Calculated properties

[HSE06//r²SCAN+rVV10] rearranged form of amorphous InGaZnO4 with OH, after adsorbing 6.9 HCl per nm², removal of one surface atom as H2O(g), 1.16 nm² cell (remark: not checked against measurements; a rebuilt layer, which a real surface needn't reach; an upper bound; one patch of a glass that a learned potential made): energy required for removal at the least strongly held site found, any ligands being taken from the surface = 0.59 eV
[ωB97X-V] activated complex in the gas-phase protolytic reaction between WH(O)Cl3 and H2 that yields WH2(O)Cl2 and HCl, singlet path: length of the breaking W–Cl bond = 2.62 Å, Mayer bond order of the breaking W–Cl bond = 0.56, d(H–H) of the breaking bond = 0.95 Å, breaking-bond H-H bond order (Mayer) = 0.41, r_W–H (forming bond) = 1.87 Å, Mayer bond order of the incipient W···H bond = 0.46
[r²SCAN-D4//ωB97X-D3(BJ)] gas-phase protolysis Ni(CH2CHCH2)Cp + CH3C(O)OH → Ni(CH3C(O)O)Cp + CH3CHCH2 (remark: the same calculation in ωB97M-V missed its lab check on activation energies): activation enthalpy at 298 K relative to the separated reactants on the triplet surface = 37.5 kJ/mol
[LAK with a full core hole on r²SCAN geometries] amorphous oxide of In and Zn in the atomic ratio 1:5, O atom (neighbours Zn at 1.96 Å (which has 4 O), Zn at 1.97 Å (4 O), In at 2.18 Å (6 O), Zn at 2.35 Å (5 O)), defect-free, quenched sample 6, 1 eV broadening, energy scale calibrated to ZnO's measured peak (remark: such values missed their lab check; a learned potential made the glass): oxygen K-edge XAS onset (0.25 Mb cross-section threshold) = 531.46 eV, spectral centroid Ec of the oxygen K-edge absorption in the range 528 to 548 eV = 538.24 eV, position of the 1st of 3 absorption peaks at the O K edge = 533.7 eV, O K-edge photoabsorption peak location (no. 2 of 3) = 537.1 eV, O K-edge XANES peak position (peak 3 of 3) = 542.9 eV
[r²SCAN on HSE06 geometries] rutile germanium(IV) oxide in P4_2/mnm, Zn-for-Ge substitution (Zn(Ge)), charge 0, spin 1, about Cs symmetry, nucleus: O with 2 Ge at 1.83 Å and 1 Zn at 1.98 Å, 2.81 Å from the atom with the most spin, mean of 2 alike (remark: in a test radical the isotropic part was over 25% off the all-electron value): ¹⁷O isotropic hyperfine coupling constant = -0.27 MHz, ¹⁷O anisotropic hfi parameter (A∥ − a)/2 = 1.30 MHz
[PBE0-D3(BJ)//ωB97X-D3(BJ)] the gas-phase oxidative addition Pt(CH3)2(CO) + SiH2Cl2 → Pt(SiH2Cl)(CH3)2Cl(CO) (remark: the same calculation in ωB97M-V missed its lab check on transition metals' reaction enthalpies): enthalpy change of the reaction at 298 K = -41.1 kJ/mol
[GGA-PBEsol] p(2×2) buckled-dimer reconstruction of clean Ge(100), band of the skeletal bend at N bonded to two C and Ge (mixed with the Ge-N stretch of N bonded to two C and Ge; motion of the slab's own bonds; one mode per cell) at the reacting site after the step SiMe3(NMe2) → SiMe3* + NMe2*, 1.3 nm² cell (remark: not checked against measurements; the product may have lower forms; rough, from few k-points): infrared band strength per cell, summed over the two in-plane axes = 39 km/mol
[RPBE//rev-vdW-DF2] the reaction Ir(cyclo[C(CH2CH2)CHCHCHCH])* → Ir* + cyclo[C(CH2CH2)CHCHCHCH]* on Ir(100) (remark: an adsorbate's ring lies on the surface, and has nearly left its metal; the surface itself rearranges; the barrier may be far too high, as the path may not begin at the reactant's lowest pose; only an estimate, as no saddle converged): reaction barrier measured from the adsorbed reactant = 0.76 eV
[r²SCAN+rVV10] β-Si3N4(0001) with respective NH2 and NH surface densities of 6.0 and 6.0 nm⁻², reaction N-H* + N-Mg(C5H5)* → (N)2Mg* + CpH (later ligand exchange; following N-H* + MgCp2 → N-Mg(C5H5)* + CpH; the grafted Mg is bonded to one N and two NH2 of the surface), 1.50 nm² cell: TS bond length of the new H-C bond = 1.20 Å, TS bond length of the scissile N-H bond = 1.70 Å, Mg-C distance at the transition state (a bond that the reaction breaks, shortest of 5) = 2.52 Å, Mg-C distance at the transition state (a bond that the reaction breaks, longest of 5) = 3.43 Å, TS imaginary frequency (lower bound) = 228 cm^-1
[HSE06 ΔSCF] HfO2 on (001)-oriented Si, Hf atom (bonded to 5 O at 2.01 to 2.17 Å and 1 Hf at 3.46 Å; 2.0 Å from the defect's centre; 6.7 Å into the amorphous HfO2 from the interface) at an O vacancy (charge 0; 6.6 Å into the amorphous HfO2 from the interface) in a stack (remark: atoms' shifts narrowly missed their lab check; one small model of the interface; the frozen core made Hf's shifts 21% too large in test molecules): ΔBE (Hf 4f, same atom, with defect minus without) = -0.36 eV
[optB86b-vdW on r²SCAN geometries] zirconium(IV) carbide in Fm-3m, Cr impurity, rich limits set by the pure elements or spontaneous vacancies, ignoring other compounds (remark: the same calculation in r2SCAN missed its lab check; this route is in doubt): activation energy for Zr-vacancy-mediated diffusion at equilibrium under Zr-rich conditions, referenced to the most stable site = 11.30 eV, equilibrium Ea for Zr-vacancy-assisted diffusion from the ground-state site, C-rich = 10.11 eV
[LAK on r²SCAN geometries] amorphous Ga-Zn oxide (Ga:Zn = 1:2), O atom (bonded to 2 Ga and 2 Zn at 1.83 to 2.15 Å), defect-free, quenched sample 5 (remark: such values missed their lab check; a learned potential made the glass): ¹⁷O quadrupolar coupling constant C_Q = 2.53 MHz